Simulation summary

Formula  Space group  Case  Functional  Remark  Result
Ta  #229  free-standing (110) nanofilm (thickness 0.7 nm), thickness: 3 atomic layers, adsorbate: Cl (ordered, top side only), coverage: 6.5 atoms/nm²  RPBE on rescaled r²SCAN geometries  this method missed its lab check on elements' work functions  electron work function W, mean of the top and bottom sides 4.33 eV
CO adsorbed on Al/Co-terminated CoAl(110)  -  periodic surface cell of 0.91 square nanometres  rev-vdW-DF2  at best metastable in rev-vdW-DF2; a forced packing, past saturation; lies above a mixture of thinner and denser layers in rev-vdW-DF2  work function of the adsorbate-covered surface at 14.3 per nm² 6.03 eV; adsorbate Bader charge, averaged over the adlayer, at 14.3 adsorbates/nm² -0.37 e
Si-terminated Mo5Si3(110) with an adlayer of Cl atoms  -  periodic surface cell of 1.01 square nanometres  rev-vdW-DF2  the surface itself rearranges; at best metastable in rev-vdW-DF2  work function of the adsorbate-covered surface at 10.9 per nm² 5.39 eV; adsorbate Bader charge, averaged over the adlayer, at 10.9 adsorbates/nm² -0.63 e
overlayer of SiCl on Si-terminated MnP-type RhSi(011) (axes b < a < c)  -  periodic surface cell of 1.58 square nanometres  rev-vdW-DF2  at best metastable in rev-vdW-DF2  work function of the adsorbate-covered surface at 11.4 per nm² 5.72 eV; adsorbate Bader charge, averaged over the adlayer, at 11.4 adsorbates/nm² 0.17 e
an adlayer of PF3 on Si-terminated tetragonal MoSi2(112)  -  1.24 nm² cell  rev-vdW-DF2  -  work function of the adsorbate-covered surface at 0.8 per nm² 4.78 eV; adsorbate Bader charge, averaged over the adlayer, at 0.8 adsorbates/nm² -0.28 e; work function of the adsorbate-covered surface at 1.6 per nm² 4.58 eV; adsorbate Bader charge, averaged over the adlayer, at 1.6 adsorbates/nm² -0.22 e; work function of the adsorbate-covered surface at 2.4 per nm² 4.58 eV; adsorbate Bader charge, averaged over the adlayer, at 2.4 adsorbates/nm² -0.24 e
pseudomorphic Nb overlayer on clean cubic TaN(100)  -  1 ML  r²SCAN+rVV10  depends on the slab's thickness, as the crystal is unstable; a soft, vacancy-free slab, unlike the real crystal; the slab's layers can slide, which moves energies by 0.2 eV  work function 4.34 eV; minimum first-layer–substrate N distance 2.15 Å; q_Bader per atom (first layer) 0.35 e; abs(μ_spin) per atom (Hirshfeld, top layer) 0.20 μ_B; top-layer εd relative to EF 0.55 eV
H/CoSi(100) adlayer system with atomic H on the mixed Co/Si termination  -  periodic surface cell of 1.17 square nanometres  rev-vdW-DF2  the surface itself rearranges  work function of the adsorbate-covered surface at 23.9 per nm² 4.37 eV; adsorbate Bader charge, averaged over the adlayer, at 23.9 adsorbates/nm² -0.37 e
IrSi  #62  free-standing (100) nanofilm (thickness 1.11 nm), 12 atomic planes, both surfaces ending in Si 1.00 Å above the adjacent Ir plane as cut  RPBE on rescaled r²SCAN geometries  this method missed its lab check on elements' work functions  work function 4.81 eV
Cr on free-standing pristine graphene under +4% biaxial strain (tensile)  -  adsorption geometry, 72-atom sheet under periodic boundary conditions  r²SCAN+rVV10  -  Φ (atom side) 4.16 eV
Co  P63/mmc  free-standing 0.93 nm diameter [10-10] nanowire, 28 atoms per repeat  RPBE on rescaled PBEsol geometries  this method missed its lab check on elements' work functions  work function 4.15 eV
initially bare Cu(110), after adsorbing 8.4 F per nm²  -  0.72 nm² cell  rev-vdW-DF2//r²SCAN+rVV10  r2SCAN+rVV10 missed its lab check on level shifts  work function 7.15 eV; Δφ vs. the unmodified surface 2.42 eV
layer of atomically adsorbed carbon on the (131) face of C54 TiSi2 terminated by Si and Ti (indexed with a < b < c)  -  periodic surface cell of 1.11 square nanometres  rev-vdW-DF2  the surface itself rearranges  work function of the adsorbate-covered surface at 12.7 per nm² 5.25 eV; adsorbate Bader charge, averaged over the adlayer, at 12.7 adsorbates/nm² -2.20 e